Simulation summary

Sn₂GeSi₅ (Cmm2, no. 35); PET-OMAD-S (machine-learned potential) (remark: without LO-TO splitting); ω_max(Γ): 451 cm⁻¹